At the r²SCAN (VASP) level, Bi substituting for Ge at the (111) coherent twin boundary in Ge in Fd-3m, no. 227 (net charge +1, measured from its energy on the bulk site) (remark: not checked against measurements) shows an E_seg (hexagonal stacking, 1.2 Å from the fault midplane) of -0.073 eV, a site energy at 2.1 Å from the fault center (cubic stacking) of -0.020 eV, a site energy at 4.5 Å from the fault center (cubic stacking) of 0.003 eV and a site energy at 5.3 Å from the fault center (cubic stacking) of -0.003 eV.